Calculations on the pre-reaction complex of the gas-phase protolysis RuF5 + (CH3)2NNH2 → Ru(CH3N(CH3)NH)F4 + HF (spin quartet) with ωB97X-D3(BJ) (remark: spin-contaminated) yield a S<sub>rel</sub> (298 K, 1 bar, separated reactants as zero) of -132.8 J/(mol K), an overall charge on the first reactant's atoms by Hirshfeld (stockholder) partitioning of -0.67 e and a net spin population on the first reactant fragment of 3.98.
Calculations on an O atom (in C10H10LaO3; bonded to O and C; one of 2 alike) of the adsorbed product of the step O-La(C5H5)2* + O3 → O-La(C5H5)(C5H5O3)* (earlier: LaCp3 binds at O-H and loses Cp as CpH) on α-cristobalite SiO<sub>2</sub>(101) surface with 4.9 single silanol groups per nm² (coverage 0.61 per nm²) with r2SCAN ΔSCF on r2SCAN+rVV10 geometries (remark: its lab check passed, but had no case like this; the product may have lower forms; less sure, as electrons probably drifted into a level that the hole pulls down) yield an O 1s core ionization energy (relative to the vacuum level of the surface with no adsorbate, calibrated using one experimental peak) of 538.47 eV, a ΔE<sub>B</sub>(O 1s) relative to the substrate line of 0.50 eV and a final-state contribution to the O 1s core-level shift relative to the substrate peak of -0.60 eV.
With r2SCAN+rVV10, we obtain for the band of the antisymmetric C-H stretch of CH3 bonded to N (2 modes per cell) at the reacting site after the step SiMe3* → SiMe2* + Me* (earlier: SiMe3(NMe2) dissociates at its bond to NMe2) on bare Ru(0001) (1.0 nm² cell) (remark: not checked against measurements; the product may have lower forms) an integrated IR absorption intensity per cell, polarised along the surface normal of 4.9 km/mol.
With PBEsol at r2SCAN's lattice, we obtain for Nb on Hf's site next to interstitial H in monoclinic HfO2 (P21/c) (charge -1, C1 symmetry, local vibrational mode: the 2nd highest of 3) a harmonic frequency of 1207 cm-1.
With r2SCAN ΔSCF on r2SCAN+rVV10 geometries, we obtain for a surface O atom (bonded to 3 Al; 1.3 Å below the adsorbate-free surface's top heavy atom) beside intact adsorbed pyridine on clean amorphous Al<sub>2</sub>O<sub>3</sub> surface (coverage 0.90 per nm²) (remark: one small patch, and a learned potential made the glass; a bond of the surface opens) an O 1s core ionization energy (relative to the vacuum level of the surface with no adsorbate, calibrated using one experimental peak) of 537.02 eV, a ΔE<sub>B</sub>(O 1s) relative to the substrate line of 0.15 eV, an initial-state O 1s chemical shift referenced to the substrate signal of 0.13 eV and a final-state contribution to the O 1s core-level shift relative to the substrate peak of 0.02 eV.
Calculations on an In atom (with a share of the trapped electrons; neighbours O at 2.05, 2.06 and 2.19 Å; nearest metal In at 2.82 Å; 2.88 Å from the defect) at an O vacancy holding one H (charge -1; as H on metal; the missing O was bonded to 3 In; nearest metals In at 1.7 Å, In at 2.0 Å, In at 2.3 Å, In at 2.9 Å and Zn at 3.4 Å) in amorphous InZnO_x (In/Zn = 5/1) with HSE06 ΔSCF on r2SCAN geometries (remark: not checked against measurements; a learned potential made the glass; the structure isn't a minimum in HSE06; it may ionize in a larger cell; metals trap two of the electrons, and in HSE06 such forms are almost never as stable as charge +1; without the cell's charged background, about 0.2 eV higher per unit of positive charge) yield an In 3d chemical shift in binding energy, referenced to the average of all In sites in the defect-free film of -0.44 eV.
Calculations on dissociation of adsorbed Si<sub>2</sub>Cl<sub>6</sub> into 2 adsorbed SiCl<sub>3</sub> on the Si-terminated NbSi<sub>2</sub>(10-12) surface precovered with 5.2 Br per nm² (1.53 nm² cell) with rev-vdW-DF2 (remark: this method missed its lab check on clean surfaces' barriers; the surface itself rearranges; the barrier may be too low, as DFT didn't follow the whole path) yield a forward activation barrier from the adsorbed reactant of 1.52 eV.
With HSE06 ΔSCF on r2SCAN+rVV10 geometries, we obtain for a surface O atom (bonded to 3 In, and to In of the adsorbate; 0.4 Å below the adsorbate-free surface's top heavy atom) beside the adsorbed product of the step O-InMe2* + H2O2 → O-InMe(OMe)* + H2O (earlier: InMe3 binds at O-H and loses Me as CH4) on hydroxylated bixbyite In<sub>2</sub>O<sub>3</sub>(111) substrate with 3.4 × 10¹⁴ bridging OH groups/cm² (coverage 0.56 per nm²) (remark: its lab check passed, but had no case like this; the product may have lower forms) an O 1s core ionization energy (relative to the vacuum level of the surface with no adsorbate, calibrated using one experimental peak) of 534.18 eV and a ΔE<sub>B</sub>(O 1s) relative to the substrate line of 0.36 eV.
With HSE06, we obtain for O interstitial near the amorphous Hf<sub>0.5</sub>Zr<sub>0.5</sub>O<sub>2</sub>/amorphous SiO<sub>2</sub> interface (5.8 Å into the amorphous Hf0.5Zr0.5O2 from interface 2, bonded to 2 O at charge +2, bonded to 1 Hf + 2 Zr at charge -2) (remark: one site in one model; its depth differs with its charge; this method missed its lab check; includes rebonding) a mass-weighted atomic displacement on charge capture or emission, ΔQ (+2/0) of 21.7 amu^½ Å.
With RPBE + harmonic transition-state theory on rescaled rev-vdW-DF2 geometries and vibrations, we obtain for outward hopping of O at the Al termination of NiAl(100) (1.5 O atoms/nm², from its most stable site up to 2.15 Å deep to that on the surface) (remark: not checked against measurements; run without spin, though it may be magnetic) a log₁₀(k/s⁻¹) at 200 °C of 6.6, a log₁₀(k/s⁻¹) at 300 °C of 7.7 and a log₁₀(k/s⁻¹) at 400 °C of 8.5.
Calculations on a Si atom (bonded to 4 O at 1.57 to 1.71 Å; 2.6 Å from the defect's centre; 0.5 Å into the amorphous Hf0.5Zr0.5O2 from the SiO2/Hf0.5Zr0.5O2 interface nearest the channel's lower face) at an O vacancy (charge +2; 1.7 Å into the amorphous SiO2 from the SiO2/Hf0.5Zr0.5O2 interface nearest the channel's lower face) in a stack of Hf<sub>0.5</sub>Zr<sub>0.5</sub>O<sub>2</sub>/SiO<sub>2</sub> bilayer on (001) silicon with HSE06 ΔSCF (remark: atoms' shifts narrowly missed their lab check; one small model of the interface; the frozen core made Si's shifts 12% too large in test molecules; includes this model's interface dipole) yield a Si 2p XPS chemical shift from the mean binding energy inside the defect-free silicon of 4.26 eV.
With PBEsol ΔSCF on r2SCAN+rVV10 geometries, we obtain for a C atom (in C9H24HfN3; bonded to 3 H and N; one of 3 alike) of the adsorbed product of the step Hf(NEtMe)4 → Hf(NEtMe)3* + NEtMe* on bare TiN(100) (coverage 0.86 per nm²) (remark: not checked against measurements; the product may have lower forms; the hole is probably overscreened in this small cell) a core-level C 1s binding-energy shift (relative to C bonded to 3 H and N in gaseous Hf(NEtMe)4, a mean over 4 such atoms, after adding the adsorbate-free surface's work function) of -1.34 eV.
With r²SCAN, we obtain for an O atom (bonded to 1 In and 2 Ga; 3.83 Å from the defect) at an O vacancy (charge 0; the missing O was bonded to 3 Ga; nearest metals Ga at 1.4 Å, Ga at 1.6 Å, Ga at 2.3 Å, In at 3.2 Å and In at 3.7 Å) in amorphous In-Ga oxide (In:Ga = 1:2) (remark: not checked against measurements; a learned potential made the glass; includes a lasting rearrangement of the glass; with the core hole its sign may differ) an O 1s BE shift (initial state only) vs. mean O BE of the defect-free film of -0.09 eV and an initial-state O 1s core-level shift (CLS) from the same atom's binding energy in the pristine structure of -0.04 eV.
With rev-vdW-DF2, we obtain for Sc(acac)3 adsorbed on Al/Sc-terminated Al3Sc(111) precovered with 6.9 H per nm² (2.03 nm² cell, acac: acetylacetonate) (remark: the search may have missed a lower arrangement of the layer) a shortest adsorbate-to-substrate Sc–Al bond distance of 3.09 Å, a shortest adsorbate-to-substrate C–Sc bond distance of 2.46 Å, a shortest adsorbate-to-substrate O–Al bond distance of 1.87 Å, a shortest adsorbate-to-substrate C–Al bond distance of 2.14 Å, a shortest adsorbate-to-substrate O–Sc bond distance of 2.24 Å and a longest C-C bond length in the adsorbate of 1.53 Å.
Calculations on the reaction OH* + MeOH → OMe* + H2O (surface group's replacement) on hydroxylated β-Ga<sub>2</sub>O<sub>3</sub>(010) with 5.8 terminal and 5.8 bridging OH/nm² (1.37 nm² cell) with ωB97M-V//r2SCAN+rVV10 (remark: not checked against measurements) yield a precursor-state adsorption energy before reaction (negative = bound) of -1.03 eV, a reaction energy ΔE, separated reactants → separated products of -0.03 eV, an E<sub>rxn</sub> with the gaseous product still adsorbed, relative to the separated reactants of -0.60 eV and an energy of desorption of the gaseous product of 0.57 eV.
Calculations on a Ta interstitial (Ta<sub>i</sub>) in zircon (ZrSiO<sub>4</sub>) with DD-RSH-CAM (remark: a lower state may be missing; a charge may not be stable; this method missed its lab check on levels) yield a luminescence band width at 300 K for capture of an electron by the defect with charge +4 of 0.69 eV.